DFT results

| crystal | symmetry | system | functional | result |
|---|---|---|---|---|
| SrAu2Al2 | P4/nmm | - | r2SCAN+SOC | V/N 21.0 A^3/atom |
| K2TiO3 | Cmcm | Cs on the K site (Cs_K), 1 in 12 | HSE06 hybrid DFT | cell parameter a 10.22 Å; lattice constant b 7.012 Å; c-axis lattice parameter 5.469 Å; average bond length at the dopant site (5 nearest neighbors) 2.947 Å; ΔV/V (per-atom volumes) 2.245 % |
| Rh2CuAl3 | P4/mmm | - | DFT (PBEsol) | elastic tensor component C33 250.8 GPa; elastic tensor component C44 117.9 GPa; Poisson's ratio (Hill) 0.276; longitudinal wave speed c_L in a polycrystal 6.443 km s⁻¹; S-wave velocity of the polycrystalline material 3.586 km s⁻¹; Debye temperature (elastic) 504.9 K |
| Fe5CoPt4 | Pmmm | - | PET-OMat-S (machine-learned potential) | ΔE_f -0.17 eV per atom |
| Ta2AuAl | Immm | - | r2SCAN meta-GGA | cell parameter a 3.902 Å; lattice constant b 3.919 Å; c-axis lattice parameter 8.767 Å |
| SrLaGa2 | P-1 | neutral Sr interstitial, 32-atom cell, from the pure elements | DFT (PBEsol) | formation enthalpy 1.88 eV |
| Zn3Al | R-3m | (11-20) facet, 7.0 Å film | DFT (PBEsol) | electronic DOS in a window of about ±0.2 eV centered on the Fermi energy 0.406 states/eV per atom |
| ordered Sn0.4Si0.1Ge0.5 | Cm | neutral Si on the Ge site (Si_Ge) (site 5 of 5), 30-atom cell, from the pure elements | DFT (PBEsol) | formation enthalpy 0.17 eV |
| InGa4AsSb4 | R3m | (11-20) surface, 4.3 Å film | r2SCAN meta-GGA | valence band maximum below the vacuum level 5.14 eV |
| BaAu2SnSb | I-4m2 | (100) surface, 4.7 Å film | HSE06 hybrid DFT | electronic DOS in a window of about ±0.2 eV centered on the Fermi energy 0.347 states/eV per atom |
| MnFe2Ga3 | Cmmm | - | PBEsol+DMFT | max. long-lived d moment (PM state) 2.838 μ_B; instantaneous d-shell moment (maximum over sites) 3.157 μ_B |
| MgHf2S4 | C2/m | - | DFT (PBEsol) | V/N 19.1 A^3/atom |